{"formula": "C2H4 adsorbed on bare amorphous InGaZnO4", "case": "coverage 0.86 per nm², intact", "xc": "rev-vdW-DF2//r2SCAN+rVV10", "remark": "not checked against measurements; one small patch, and a learned potential made the glass; a bond of the surface opens", "ΔE_ads (negative means binding) [eV]": -1.18}
{"formula": "amorphous SiO2 after drying, with 1.4 free OH/nm² and exposed, strained Si centers", "case": "N atom (in C6H16NSi; bonded to 2 C and Si) of reacted SiH3(NiPr2) (split into C6H16NSi (on O) and H (on Si)), adsorbate coverage of 0.69 per nm²", "xc": "PBEsol ΔSCF on r2SCAN+rVV10 geometries", "remark": "not checked against measurements; one small patch, and a learned potential made the glass; the surface is metastable, as it has a lower form; other products may be lower", "ΔBE(N 1s) vs. N bonded to 2 C and Si in SiH3(NiPr2)(g) [eV]": -0.13}